At the HSE06 level, CuPtF$_{6}$ (P-1) shows a theoretical least direct gap of 3.14 eV, a density of 6.05 g/cm³ and an energy above competing phases of -69 meV/atom. According to HSE06, Ca$_{2}$Ge$_{3}$O$_{8}$ (C2/m) has a formation energy of -2.23 eV/atom. According to r2SCAN+U, Li$_{2}$MnTi$_{3}$O$_{8}$ (P31c) has a density of 3.78 g/cm³ and an energy above competing phases of 33 meV/atom. According to HSE06, ZrMoO$_{5}$ (C2/c) has a formation energy of -2.57 eV/atom. According to r2SCAN, Ta6Si5 (Ibam) has a phonon-limited resistivity at 300 K of 97.6 μΩ cm. According to r2SCAN, LaAuO$_{3}$ (Pbcm) has an electronic permittivity of 5.26, a lowest optical vibration at Γ of 55 cm⁻¹, a highest vibration at Γ, with the longitudinal shift of 682 cm⁻¹ and a mean frequency of the polar vibrations of 159 cm⁻¹. According to r2SCAN+DMFT at 600 K with a U on the anions, Bi$_{2}$NiO$_{6}$ (P4$_{2}$/mnm) (double counting: following, bands: r2scan, kelvin: 600, wavelength: 633) (remark: as a metal, which may be false) has a paramagnet's gap in DMFT's optics of 0.0 eV, a reflectance at 633 nm by DMFT of 19 %, an absorption coefficient at 633 nm by DMFT of 4.5 per μm, a weight of the conductivity under 0.5 eV by DMFT, as a share of the bands' of 5 %, a solar absorptance of a metal's flat surface by DMFT of 82 % and a daylight transmittance of a metal's 10 nm film by DMFT of 78 %. At the r2SCAN level, BaPdGa (Pnma) shows a ratio of the second-greatest to the greatest of the three principal plasma energies of 0.72, a share of sunlight that a flat surface absorbs of 40 %, a transmittance of daylight through a film 10 nm thick of 33 %, a plasmonic quality −ε1/ε2 at 633 nm of 0.37, a reflectance at 633 nm of 57 % and a contrast of the reflectance between polarisations at 633 nm of 18 points. At the r2SCAN+DMFT at 600 K with a fixed double counting and no 4f levels on trivalent Ce, paramagnetic, from the conductivity under 0.5 eV level, CeCo₉Ge₄ (I4/mcm, #140) shows a plasma energy of the conductivity under 0.5 eV by DMFT of 4.25 eV. According to optB86b-vdW, Sn$_{4}$SbTe$_{3}$ (I4/mmm) has a formation energy of -0.21 eV/atom. At the r2SCAN level, Zr$_{2}$Mn$_{3}$Ni (P6$_{3}$/mmc) shows a largest atomic moment of 3.29 μB, a magnetisation of 0.94 T, a size of the spin polarisation at Fermi level of 51 % and a lead of parallel spins over the best other order of 22 meV per magnetic atom. At the r2SCAN level, Tb$_{4}$N$_{3}$ (I4/mmm) shows a density of 9.35 g/cm³, an energy above competing phases of 60 meV/atom and a states at Fermi level of 0.30 per eV per atom. According to strained cells' levels (r2SCAN, without spin-orbit coupling), MoTeSe (P-3m1) has a holes' deformation potential of 3.4 eV. At the r2SCAN level, a (0001) slab of ThHg$_{6}$ (R-3) shows a surface energy of 0.41 J/m2. At the r2SCAN+rVV10 level, TiTa$_{2}$Se$_{4}$ (C2/m) shows a density of 8.75 g/cm³, an energy above competing phases of 29 meV/atom, a cohesive energy of 5.67 eV/atom and a states at Fermi level of 0.46 per eV per atom. According to r2SCAN, Mg$_{2}$VN$_{3}$ (Cmc2$_{1}$) has an electronic permittivity of 5.69, a lowest optical vibration at Γ of 202 cm⁻¹, a highest vibration at Γ, with the longitudinal shift of 928 cm⁻¹ and a mean frequency of the polar vibrations of 435 cm⁻¹. According to r2SCAN+rVV10, La$_{3}$CuGeSe$_{7}$ (P6$_{3}$) has a shear modulus of 30 GPa and a Young's modulus of 78 GPa. At the r2SCAN+U+V level, Fe$_{2}$SnS$_{4}$ (Pnma) (element: Fe) shows a mean U by linear response in r2SCAN of 6.10 eV and a mean V to the ligands by linear response in r2SCAN of 0.40 eV. At the the bands' velocities (r2SCAN, with PBEsol's spin-orbit correction) level, platinum monosulfide (PtS) (R-3m) (spin-orbit: if heavy) shows a plasma energy in r2SCAN, with any correction for spin-orbit coupling of 4.79 eV. According to r2SCAN, the (211) surface of TiTc (Pm-3m) has a work function of 3.97 eV. According to r2SCAN+rVV10, KAgZrTe$_{3}$ (Cmcm) has a net magnetic moment of 0.00 μB/atom. At the r2SCAN level, SnGe2O6 (C2/c) (no spin) shows a formation energy of -1.76 eV/atom. According to r2SCAN+rVV10, Ta$_{4}$N$_{5}$ (I4/m) has a least plasma energy over polarisations of 2.99 eV, a ratio of the second-greatest to the greatest of the three principal plasma energies of 0.36, a share of sunlight that a flat surface absorbs of 36 %, a transmittance of daylight through a film 10 nm thick of 20 %, a plasmonic quality −ε1/ε2 at 633 nm of 0.06 and a reflectance at 633 nm of 68 %. At the isotropic Eliashberg theory in r2SCAN level, CaNi5Si2 (I4/mmm) (spin-orbit: if heavy) shows a superconducting temperature by isotropic Eliashberg theory of 0.0 K. According to r2SCAN, a (010) slab of La$_{3}$HgO$_{2}$ (Immm) has a surface energy of 0.68 J/m2. At the HSE06 level, Pb$_{2}$PtO$_{4}$ (P4$_{2}$/mbc) shows a theoretical band gap of 1.46 eV. At the r2SCAN level, a (14-50) slab of Bi$_{6}$MgO$_{12}$ (R-3) (remark: perhaps lowered by a distortion) shows a surface energy of 0.20 J/m2. At the HSE06 with spin-orbit coupling level, BWO (Bi$_{2}$WO$_{6}$) (Aea2) shows a theoretical band gap of 3.22 eV. According to r2SCAN, CsCl-type PdAl has a phonon-limited resistivity at 300 K along the best direction in r2SCAN, with any correction for spin-orbit coupling of 7.45 μΩ cm. At the r2SCAN level, yttrium pyrogermanate (Y$_{2}$Ge$_{2}$O$_{7}$) (P4$_{3}$2$_{1}$2) shows a shear modulus of 61 GPa and a Young's modulus of 160.5 GPa. At the isotropic Eliashberg theory in r2SCAN level, La2Pt4Ga3 (Cmce) shows a superconducting temperature by isotropic Eliashberg theory of 5.4 K. According to r2SCAN, MgZr$_{3}$C$_{2}$ (P6$_{3}$/mmc) has a formation energy of -0.72 eV/atom.